Computed values

crystal; method; nearest-neighbor V distance at the saddle point of the minimum-barrier hop [angstrom]; z_TS − z_top(clean) for the lowest-barrier hop [angstrom]; Bader charge at the saddle point for the most favorable hop [e]; adatom spin moment magnitude (Hirshfeld) at the lowest-barrier hopping saddle point [μ_B]
lone W ad-atom on V(110); DFT-PBEsol; 2.25; 1.67; -0.53; 0.00